First-principles data

With PBE+D3(BJ), we obtain for TaAsBr (space group P-6m2) a D_calc of 9.056 g/cc, an average nearest-neighbor distance of 2.673 angstrom, a lattice constant a of 3.191 angstrom, a unit-cell edge length c of 13.97 angstrom and a mean distance d_avg of the 3 nearest atoms from the Br site of 2.658 angstrom.
Calculations on GeO8SiSn2 (space group Pmmm, No. 47) with SevenNet-l3i5 (machine-learned potential) yield a lowest zone-center optical phonon frequency (negative if imaginary) of 107.4 cm^-1.